First-principles data

crystal & space group & system & functional & remark & result \\
\hline
Nb2WRuO8 & Cmmm & (010) surface, 3.4 Å film & vdW-DF3-opt2 & doubtful: a missing or small moment may come from starting with too little spin, or none & mean density of states in a window of roughly ±0.2 eV centred on EF 1.070 states/eV per atom \\
GeSiC2 & Ama2 & - & DFT-LDA & - & mean density of states in a window of roughly ±0.2 eV centred on EF 0.283 states/eV per atom \\
FeNi & - & film with its surfaces parallel to the (110) planes, roughly 10 Å in thickness, corresponding to a {110} face of the cubic parent & vdW-DF-cx & - & mean density of states in a window of roughly ±0.2 eV centred on EF 1.077 states/eV per atom; degree of spin polarisation around EF -67.87 %; largest local magnetic moment (spin contribution) 3.051 Bohr magnetons \\
monoclinic Ni3Pt & C2/m & (010) face, d_slab = 7.8 Å & DFT (PBEsol) & - & mean density of states in a window of roughly ±0.2 eV centred on EF 1.661 states/eV per atom; degree of spin polarisation around EF -78.02 %; largest local magnetic moment (spin contribution) 0.861 Bohr magnetons \\
orthorhombic Al2B2Ru3 & Cmmm & (100) face, d_slab = 7.6 Å & DFT (PBEsol) & - & mean density of states in a window of roughly ±0.2 eV centred on EF 0.545 states/eV per atom \\
orthorhombic PtRh2V & Ama2 & (100) face, d_slab = 6.5 Å & MS1 & - & mean density of states in a window of roughly ±0.2 eV centred on EF 1.174 states/eV per atom \\
monoclinic Ag2Al & P2_1/m & (010) face, d_slab = 7.5 Å & DFT-LDA & - & mean density of states in a window of roughly ±0.2 eV centred on EF 0.280 states/eV per atom \\
rhombohedral BaPt3 & R-3m & - & DFT (PBEsol) & - & mean density of states in a window of roughly ±0.2 eV centred on EF 0.530 states/eV per atom; G_VRH 35.20 GPa; VRH Young's modulus 93.09 GPa; elastic modulus C11 279.1 GPa; elastic modulus C12 83.21 GPa; elastic modulus C13 4.21 GPa \\